Calculated properties

1. monoclinic Bi₃SbAs₂ [Cm]: DFT (r2SCAN) atomic volume 30.8 A^3/atom
2. rhombohedral NaCaSi₄ [R3̄m]: DFT (r2SCAN) atomic volume 22.6 A^3/atom